{"compound": "O vacancy with added N near the interface of orthorhombic Hf0.5Zr0.5O2(100) on amorphous SiO2", "system": "0.7 Å from interface 1, on the orthorhombic Hf0.5Zr0.5O2 side", "method": "HSE06", "remark": "one site in one model; this method missed its lab check", "Fermi contact coupling of 14N at the atom carrying the most spin, charge state 0 [MHz]": 20.9}